{"compound": "aluminum nitride (AlN)", "method": "WC", "computed band gap [eV]": 4.17, "measured": "band gap = 6.2 eV (wurtzite, 300 K, direct)"}
{"compound": "zinc oxide (ZnO)", "space_group": "P6₃mc", "system": "(112̄0) plane strained biaxially by +1%", "method": "Tersoff (force field)", "volume [Å³ per atom]": 11.9}
{"compound": "TaWMo₂N₄", "space_group": "Pmm2", "method": "r²SCAN+D3(BJ)-ATM", "density of states within about 0.2 eV of the Fermi level [states/eV per atom]": 0.462}
{"compound": "SrCaZnBiAs", "space_group": "Cmc21", "method": "GGA-PBEsol", "remark": "doubtful: the gap is so narrow that the bands may be inverted", "hole mass (harmonic mean over directions) [m_e]": 0.071}
{"compound": "Ca₄PAsBr₂", "space_group": "P2/m", "method": "GGA-PBEsol", "hole mass (harmonic mean over directions) [m_e]": 0.610, "shear modulus (Hill average) [GPa]": 22.35, "Young's modulus (Hill average) [GPa]": 55.68, "Poisson's ratio (Hill average)": 0.246, "longitudinal speed of sound in a polycrystal [km/s]": 4.477}
{"compound": "LaSc2In3", "space_group": "P4/mmm", "method": "GGA-PBEsol", "formation energy [eV per atom]": -0.50}
{"compound": "Al₂B₃N₅", "space_group": "R3m", "method": "SCAN0", "computed smallest direct gap [eV]": 6.335}
{"compound": "Ba2AuTlO4", "space_group": "P4/mmm", "method": "rMGGAC", "computed band gap [eV]": 0.16}
{"compound": "HfMoZrCN₂", "space_group": "Cmcm", "system": "P = 8 GPa", "method": "optB88-vdW", "density of states within about 0.4 eV of the Fermi level [states/eV per atom]": 0.531}
{"compound": "Ti₄IrPt", "space_group": "P4/mmm", "method": "MACE-MPA-0 (machine-learned potential)", "formation energy [eV per atom]": -0.73}
{"compound": "CaSn₂Sb", "space_group": "P4/mmm", "method": "SOGGA", "formation energy [eV per atom]": -0.50}
{"compound": "CsKRb₂Mg₄P₄", "space_group": "I4mm", "system": "(100) plane strained biaxially by +2%", "method": "r2SCAN meta-GGA", "remark": "without LO-TO splitting", "highest zone-center phonon frequency [cm⁻¹]": 335}
{"compound": "W₅Pt", "space_group": "Cmmm", "method": "r2SCAN meta-GGA", "bulk modulus [GPa]": 312}
{"compound": "AuCu₅", "space_group": "P6̄2m", "method": "GGA-PBEsol", "formation energy [eV per atom]": 0.00}
{"compound": "Mg₂CdZnTe₄", "space_group": "P3m1", "method": "r2SCAN meta-GGA", "density [g/cm³]": 4.653, "mean distance to the nearest neighbour [Å]": 2.749, "lattice constant a [Å]": 4.517, "lattice constant c [Å]": 14.88, "mean distance from the Te site to its 4 nearest neighbours [Å]": 2.775}
{"compound": "Na3TaSe3S", "space_group": "Cm", "method": "HSE06 hybrid DFT", "computed smallest direct gap [eV]": 3.487}
{"compound": "Ti₂Mo", "space_group": "Cmcm", "method": "HSE06 hybrid DFT", "volume [Å³ per atom]": 16.3}
{"compound": "ordered Mg₀.₄Cd₀.₆S", "space_group": "R3m", "system": "P = 0.5 GPa", "method": "r2SCAN meta-GGA", "static dielectric constant": 7.7}
{"compound": "FeCo2Ni5", "space_group": "P2/m", "method": "r2SCAN meta-GGA", "mean distance from Co to its 12 nearest neighbours [Å]": 2.475, "mean distance from Fe to its 12 nearest neighbours [Å]": 2.484}
{"compound": "AuAlS₂", "space_group": "I4̄2d", "method": "r2SCAN meta-GGA", "hole mass (harmonic mean over directions) [m_e]": 0.767}
{"compound": "ZnMoN₂", "space_group": "P6₃/mmc", "method": "GGA-PBEsol", "remark": "doubtful: the gap is so narrow that the bands may be inverted", "mean electron effective mass [electron masses]": 0.50}
{"compound": "BaCu₂GaGe", "space_group": "I4̄m2", "method": "GGA-PBEsol", "resistivity times mean free path, ρλ (in the basal plane) [10⁻¹⁶ Ω m²]": 10.01, "resistivity times mean free path, ρλ (along c) [10⁻¹⁶ Ω m²]": 26.78, "Poisson's ratio (Hill average)": 0.302, "longitudinal speed of sound in a polycrystal [km/s]": 3.765, "transverse speed of sound in a polycrystal [km/s]": 2.006, "elastic Debye temperature [K]": 246.9}
{"compound": "Hg₂Ge₂P₃As", "space_group": "C2", "method": "r2SCAN meta-GGA", "remark": "without LO-TO splitting", "highest zone-center phonon frequency [cm⁻¹]": 371}
{"compound": "AlAsSiSe", "space_group": "P3m1", "method": "r²SCAN+D3(BJ)", "computed smallest direct gap [eV]": 1.944}